Calculated properties

3C-SiC (F-43m) with As on 6.25% of the Si sites (3.0×10²¹ cm⁻³), periodic array of neutral dopants, at the undoped r2SCAN lattice, no spin-orbit coupling | r²SCAN (remark: not checked against measurements) | penetration of the Fermi level into the conduction band of the impurity-free host with as many electrons in a uniform positive background: 0.963 eV